Calculated properties

compound, space group, theory, real part of the dielectric function at 633 nm, Im(ε) at 633 nm
Mg8PtRh2, C2/m, r²SCAN, -6.8, 14
vanadium diselenide (VSe2), C2/m, r²SCAN+rVV10, 4.2, 12
ScHf2AlC, P4/mmm, r²SCAN, 19, 16
Mg3PtRh2, P4/mmm, r²SCAN, -9.7, 15
AuGeSe, Pca2_1, r²SCAN, 4.3, 24
Ga3IrNb2, P6_3/mmc, r²SCAN, 5.4, 22
La2MgPt2Al3, Cm, r²SCAN, -3.2, 21
BaBi4Cl2O6, I4/mmm, r²SCAN+rVV10, 6.3, 1.1